DFT results

When Sr2LaFeO6 [Fm-3m] is calculated with PBEsol+DMFT (remark: not the ground state), the maximum dynamically screened moment of a d shell in the paramagnetic state is 2.925 μ_B and the maximum equal-time d-shell moment is 3.179 μ_B. When ordered Hf0.5Zr0.25Ti0.25N [Pmmm] is calculated with PBEsol+DMFT, the maximum dynamically screened moment of a d shell in the paramagnetic state is 0.145 μ_B, the maximum equal-time d-shell moment is 1.441 μ_B and the effective mass enhancement is 1.111. When Sc2Mn3Ir [R-3m] is calculated with PBEsol+DMFT, the maximum dynamically screened moment of a d shell in the paramagnetic state is 1.002 μ_B, the maximum equal-time d-shell moment is 2.275 μ_B and the effective mass enhancement is 1.988. When Sc2TiInO [P4/mmm] is calculated with PBEsol+DMFT, the maximum dynamically screened moment of a d shell in the paramagnetic state is 0.545 μ_B, the maximum equal-time d-shell moment is 1.692 μ_B and the effective mass enhancement is 1.405.